Calculated properties

formula  space group  functional  result
HgO  R-3c  HSE06  calculated minimum direct energy gap 2.10 eV
rhombohedral LaAgTi2O6 (lanthanum silver titanium oxide)  R32  HSE06  calculated minimum direct energy gap 3.06 eV; ρ_calc 6.30 g cm⁻³; decomposition energy (negative if stable) 66 meV atom⁻¹
monoclinic CoFe3O6 (cobalt iron oxide)  Cm  HSE06  calculated minimum direct energy gap 2.65 eV; ρ_calc 4.92 g cm⁻³; decomposition energy (negative if stable) 49 meV atom⁻¹
tetragonal Na2SiTe4Zn  I-42m  HSEsol  calculated minimum direct energy gap 1.15 eV; ρ_calc 4.91 g cm⁻³